PBEsol predicts that the (11-20) surface of Al2NP in R3m (5.2 Å film) has an electron affinity of 4.44 eV.